According to ωB97X-D3(BJ), gaseous PtF⁺ (triplet, cation of: platinum monofluoride) (remark: a ground state's spin is unsure) has a Pt-F distance of 1.827 Å.

According to ωB97X-D3(BJ), the reactant adduct in the vapor-phase ligand-exchange step PtF6 + BH3 → PtHF5 + BH2F (S = 1) has a Pt-F distance (bond that the reaction breaks) of 2.11 Å, a Pt-F Mayer bond order (bond that the reaction breaks) of 0.27, a B-H distance (bond that the reaction breaks) of 1.28 Å, a B-H Mayer bond order (bond that the reaction breaks) of 0.68, a Pt-H distance (bond that the reaction forms) of 3.20 Å and a Pt-H Mayer bond order (bond that the reaction forms) of 0.00.